First-principles data

Compound & Symmetry & Functional & ΔH$_f$ [eV atom⁻¹] \\
\hline
Mo$_3$Te$_5$ & P$\bar{1}$ & r²SCAN+rVV10 & -0.27 \\